defect pyrochlore Pb$_{4}$Ru$_{4}$O$_{13}$, element: O
functional: the filling of voids (a learned potential's choice of filling)
O atoms taken up per formula unit: 1